crystal  symmetry  system  functional  remark  density-of-states mass of the holes in HSE06 [mₑ]
ordered GeTe<sub>0.75</sub>Se<sub>0.25</sub>  P2/c, No. 13  -  HSE06 with spin-orbit coupling where it matters, at 300 K  -  0.20
Cu<sub>2</sub>ZnSnTe<sub>2</sub>Se<sub>2</sub>  C2, No. 5  -  HSE06 with spin-orbit coupling where it matters, at 300 K  -  0.52
Ag<sub>2</sub>HgSiSeS<sub>3</sub>  Cm, No. 8  -  HSE06 with spin-orbit coupling where it matters, at 300 K  -  2.23
SrSn<sub>3</sub>Se<sub>4</sub>  Pm, No. 6  -  HSE06 with spin-orbit coupling where it matters, at 300 K  -  0.41
Cu<sub>2</sub>Al<sub>2</sub>Te<sub>3</sub>Se  C2, No. 5  -  HSE06 with spin-orbit coupling where it matters, at 300 K  -  0.53
Ag<sub>2</sub>BeSnS<sub>4</sub>  I-4, No. 82  -  HSE06 with spin-orbit coupling where it matters, at 300 K  -  1.75
Cu2CdSnTe3S  Cm  -  HSE06 with spin-orbit coupling where it matters, at 300 K  -  0.46
ordered MgTe<sub>0.75</sub>Se<sub>0.25</sub>  P-43m, No. 215  -  HSE06 with spin-orbit coupling where it matters, at 300 K  -  1.54
chalcopyrite CuBS<sub>2</sub>  -  -  HSE06 with spin-orbit coupling where it matters, at 300 K  -  0.78
GaAlAsP  R3m, No. 160  -  HSE06 with spin-orbit coupling where it matters, at 300 K  -  0.56
wurtzite-stannite Cu<sub>2</sub>CdSiSe<sub>4</sub>  -  -  HSE06 with spin-orbit coupling where it matters, at 300 K  -  0.74
ordered CdTe<sub>0.25</sub>Se<sub>0.75</sub>  Pmm2, No. 25  -  HSE06 with spin-orbit coupling where it matters, at 300 K  -  0.56
CdZn<sub>2</sub>Te<sub>2</sub>S  Cmc2<sub>1</sub>, No. 36  -  HSE06 with spin-orbit coupling where it matters, at 300 K  -  0.52
Ga<sub>2</sub>SnTe  I-42d, No. 122  -  HSE06 with spin-orbit coupling where it matters, at 300 K  -  0.53
ordered In<sub>0.5</sub>Al<sub>0.5</sub>P  I-42d, No. 122  -  HSE06 with spin-orbit coupling where it matters, at 300 K  -  0.96
Pb<sub>2</sub>Te<sub>5</sub>  P1, No. 1  -  HSE06 with spin-orbit coupling where it matters, at 300 K  -  0.59
CuMgInTe<sub>3</sub>  C222<sub>1</sub>, No. 20  carriers: holes  HSE06 with spin-orbit coupling where it matters, at 300 K  -  0.70
BaAg2Te2  Pnma  -  HSE06 with spin-orbit coupling where it matters, at 300 K  -  0.46
LaCuOSe  P4/nmm  carriers: holes  HSE06 with spin-orbit coupling where it matters, at 300 K  -  0.84
AgIn<sub>3</sub>As<sub>2</sub>Te<sub>2</sub>  P-4m2, No. 115  -  HSE06 with spin-orbit coupling where it matters, at 300 K  -  0.27
PrB2O4Cl  P-1  -  HSE06 with spin-orbit coupling where it matters, at 300 K  without spin-orbit coupling  6.69
Cu2MgSiSe3S  Cm  -  HSE06 with spin-orbit coupling where it matters, at 300 K  -  0.89
CuGeAsTe  I2<sub>1</sub>2<sub>1</sub>2<sub>1</sub>, No. 24  carriers: holes  HSE06 with spin-orbit coupling where it matters, at 300 K  -  0.21
CdZnTe2  I-42d  -  HSE06 with spin-orbit coupling where it matters, at 300 K  -  0.62
Cu<sub>2</sub>InBS<sub>4</sub>  I-4, No. 82  -  HSE06 with spin-orbit coupling where it matters, at 300 K  -  3.41
Al2SbAs  P-4m2  -  HSE06 with spin-orbit coupling where it matters, at 300 K  -  0.33
lanthanum copper oxytelluride (LaCuOTe)  P4/nmm, No. 129  -  HSE06 with spin-orbit coupling where it matters, at 300 K  -  0.54
Ca<sub>3</sub>MgTe<sub>4</sub>  Cmmm, No. 65  carriers: holes  HSE06 with spin-orbit coupling where it matters, at 300 K  -  0.61
CdAsP  Pna21  -  HSE06 with spin-orbit coupling where it matters, at 300 K  -  2.82
BiGaTe  Pnma, No. 62  -  HSE06 with spin-orbit coupling where it matters, at 300 K  -  0.65
BaLaCuTe<sub>3</sub>  Pnma, No. 62  -  HSE06 with spin-orbit coupling where it matters, at 300 K  -  0.63
rock-salt strontium telluride  -  -  HSE06 with spin-orbit coupling where it matters, at 300 K  -  0.75